First-principles data

Q: What does DFT (r2SCAN) give for monoclinic Li5 O5 Sb1 (C2/m)?
A: The magnetic moment is 0.0 Bohr magnetons per atom.

Task: estimate the DFT (r2SCAN) result for tetragonal Mg1 Sb2 (I4_122).
Answer: B0 33 GPa